Calculated properties

With HSE06, we obtain for a neutral scandium vacancy defect (VSc) in BaScAsO5 (space group #15) (32-atom cell, from the pure elements) an E_f of 13.34 eV.
Calculations on Ni substituting for Co (12-fold site) in CrCo5As (space group P4/mmm) (1 in 20) with TM (remark: doubtful: it includes the strain energy of another functional's geometry) yield a substitutional energy of -0.06 eV.